RPBE gives a single Os adatom at a B-type step on Os(0001) an adatom energy at the step bottom relative to the terrace of -0.555 eV.